First-principles data

HSEsol run on monoclinic Al3 As3 In1 P1 (Pm) finished: calculated minimum direct band gap = 1.913 eV